formula & symmetry & system & theory & remark & result \\
\hline
tetragonal Fe$_{6}$Co(101) surface & I4/mmm, no. 139 & 8.3-Å-thick slab & BEEF-vdW & - & DOS within ~0.2 eV of E$_{F}$ 0.916 states/eV per atom; spin polarization near the Fermi level -48.08 %; largest atomic spin magnetic moment 2.920 μ_B \\
tetragonal CaNiAgGe(100) surface & P4/nmm, no. 129 & 5.9-Å-thick slab & GGA-PBEsol & doubtful & DOS within ~0.2 eV of E$_{F}$ 0.328 states/eV per atom \\
tetragonal Mg$_{8}$La(110) surface & I4/mmm, no. 139 & 20.3-Å-thick slab & mBEEF & - & DOS within ~0.2 eV of E$_{F}$ 0.500 states/eV per atom \\
orthorhombic ZrPtPd$_{2}$(001) surface & Cmcm, no. 63 & 6.9-Å-thick slab & r²SCAN & - & DOS within ~0.2 eV of E$_{F}$ 0.379 states/eV per atom \\
ScHfIrCo & F-43m & - & BEEF-vdW & - & DOS within ~0.2 eV of E$_{F}$ 0.462 states/eV per atom; mean Fermi velocity ⟨v$_{F}$⟩ 4.035 10⁵ m/s; spin polarization near the Fermi level 43.98 %; largest atomic spin magnetic moment 1.143 μ_B \\
cubic CaYAgAl(110) surface & F$\bar{4}$3m, no. 216 & 10.2-Å-thick slab & GGA-PBEsol & doubtful & DOS within ~0.2 eV of E$_{F}$ 0.685 states/eV per atom \\
orthorhombic V$_{3}$WRu$_{2}$(010) surface & Cmmm, no. 65 & 19.1-Å-thick slab & r²SCAN+SOC & - & DOS within ~0.2 eV of E$_{F}$ 0.735 states/eV per atom \\
orthorhombic BaCuSnSb(001) surface & Cmcm, no. 63 & 12.0-Å-thick slab & HISS & - & DOS within ~0.2 eV of E$_{F}$ 0.341 states/eV per atom \\